Computed values

Formula; Functional; Remark; Result; experiment
TiN(100) (Fm-3m)/KSmS2(0001) (R-3m) contact, fit 2; r²SCAN+rVV10 with HSE06 band edges; "this method failed a lab check: a barrier's change between two metals on one substrate; 4f levels left out"; "φBn 2.66 eV; φBp 0.426 eV"; -
GaN channel with a Si0.8B0.2O1.9 dielectric; r²SCAN with hybrid band edges; a learned potential made the glass; valence band offset (VBO, barrier for holes) 2.76 eV; -
P-3m1 SnSe2(0001) on I4/mmm Sr2ZnN2(001); r²SCAN+rVV10 with HSE06 band edges; -; "VBO (SnSe2 − Sr2ZnN2) -0.657 eV; CBO (SnSe2 − Sr2ZnN2) -1.01 eV"; -
N-terminated tungsten carbide-structured TaN(10−12)–Ga(010) interface; r²SCAN+rVV10; -; "W_sep 1.69 J m-2; metal–substrate work of adhesion Wa (not exceeding 2σ_metal) 1.69 J m-2; separation between the metal and substrate slabs 1.47 Å"; -
Na2O(110) (Fm-3m) on a CuGaS2(101) (I-42d) substrate, fit 2; r²SCAN+rVV10; -; "W_sep 0.909 J m-2; minimum interfacial distance 1.79 Å; interface dipole Δ -1.27 eV"; -
Hf3AlN(021) (Cmcm)/BaCu2O2(101) (I41/amd) contact; r²SCAN+rVV10 with HSE06 band edges; this method failed a lab check: a barrier's change between two metals on one substrate; "φBn 1.14 eV; φBp 1.44 eV"; -
junction between Ge and ZnSe grown on Ge(110); HSE06 with spin–orbit coupling; this method failed a lab check: barrier for electrons; CBO (ZnSe − Ge) 0.0484 eV; the interface of Ge with ZnSe: conduction band offset = 0.51 eV (ZnSe's edge is the higher, average of several measurements, amorphous and crystalline Ge, photoemission)
ZnTiO3(10-14) (R-3) on a Cs2PtCl6(110) (Fm-3m) substrate; r²SCAN+rVV10; -; "W_sep 0.385 J m-2; minimum interfacial distance 2.72 Å; interface dipole Δ 0.343 eV"; -
HfO2(001) (P42/nmc)/CdSe(110) (F-43m) heterojunction, fit 2; r²SCAN+rVV10 with HSE06 band edges; -; "VBO (HfO2 − CdSe) -2.55 eV; CBO (HfO2 − CdSe) 2.37 eV"; -
TlSe-type InTlTe2; r²SCAN; -; "mass per unit volume 6.99 g/cm^3; ΔE vs. competing phases -72 meV per atom; cohesive energy 2.75 eV atom⁻¹"; -
LaPd3(111) (Pm-3m)/Li2PdO2(011) (Immm) contact; r²SCAN+rVV10 with HSE06 band edges; this method failed a lab check: a barrier's change between two metals on one substrate; "φBn 0.759 eV; φBp 2.49 eV"; -
TiS3(101) (P21/m) on an InPO4(010) (Cmcm) substrate; r²SCAN+rVV10; -; "W_sep 0.642 J m-2; minimum interfacial distance 1.95 Å; interface dipole Δ -1.64 eV"; -